DFT results

Al$_{3}$Zr (I4/mmm, no. 139), free-standing [100] nanowire (d = 0.47 nm), D0_23, 4-atom axial repeat (Al$_{3}$Zr) by r2SCAN (remark: magnetic here, unlike the bulk, perhaps spuriously) -> mean change in bond length on relaxing from the ideal cut -6.0 %, largest distance between nuclei across the wire 2.7 Å